At the r2SCAN+D3(BJ)-ATM level, the KLaS2 (11-20) surface (R-3m, no. 166) (8.5 Å thick layer) shows a conduction band minimum below the vacuum level of 1.69 eV.
At the HSE06 level, the Mg2Cd2ZnS5 (010) surface (Cm, no. 8) (8.0 Å thick layer) shows a conduction band minimum below the vacuum level of 3.41 eV.
According to HSE06, the UCu2P2 (11-20) surface (P-3m1, no. 164) (3.8 Å thick layer) (remark: doubtful) has a conduction band minimum below the vacuum level of 3.23 eV.
At the HSE06 level, the Rb2LiVS4 (010) surface (Fddd, no. 70) (9.8 Å thick layer) shows a conduction band minimum below the vacuum level of 3.73 eV.